Computed values

formula  symmetry  system  theory  remark  result
B₄InNSb₄  #160  -  PET-MAD-S 1.6 (machine-learned potential)  without LO-TO splitting  highest zone-center phonon frequency 902 cm-1
Ga₅LaNi  #123  -  HSE06  -  formation energy -0.48 eV/atom
Al₅Co₂GaTi₄  #139  -  HSE06  -  volume 14.5 Å³/atom
Na2BrCl  P4/mmm  1 + 1 superlattice  SCAN0  -  calculated band gap 7.03 eV
LuNbO₄ (lutetium niobate)  #63  -  HSE06  -  calculated smallest direct gap 5.839 eV
ZrSn5N8  R-3m  -  PET-MAD-S 1.6+D3(BJ) (machine-learned potential)  -  formation energy -0.29 eV/atom
AuCu4Ag  F-43m  on the lattice of AuCu4In  HSE06  without LO-TO splitting  highest zone-center phonon frequency 286 cm-1
MoWO5  Amm2  -  MACE-MPA-0 (machine-learned potential)  -  volume 14.3 Å³/atom
Cl₄CsCu₂Tl  #23  -  HSEsol+SOC  -  hole mass (harmonic mean over directions) 1.466 m_e
ZrGa2Ge  I4/mmm  -  r²SCAN  -  formation energy -0.42 eV/atom
BaInN  P4/nmm  -  r²SCAN  -  density of states within about 0.4 eV of the Fermi level 0.212 states/eV per atom; highest zone-centre vibration of the computed cell 574.0 cm⁻¹
C₄Ge₇Sn  #156  +1% strain applied along the [112̄0] axis  r²SCAN  -  lattice constant a 3.523 Å; lattice constant c 17.80 Å; density 5.823 g/cm³; mean distance to the nearest neighbour 2.088 Å; shortest distance from Ge to its first shell of neighbours 1.970 Å; longest distance from Ge to its first shell of neighbours 2.447 Å
Al₂CuTi  #123  -  HSE06  doubtful: it includes the strain energy of another functional's geometry  formation energy -0.41 eV/atom
fcc copper  -  -2% strain applied along the [001] axis  GFN1-xTB (tight binding)  -  energy relative to the unstrained cell 0.417 meV/atom; uniaxial stress, positive in tension -0.477 GPa
CdMg₄SSe₄  #119  -  r²SCAN  without LO-TO splitting  highest zone-center phonon frequency 356 cm-1
KMgVO₄ (potassium magnesium vanadate)  #63  -  GGA-PBEsol  without LO-TO splitting  highest zone-center phonon frequency 923 cm-1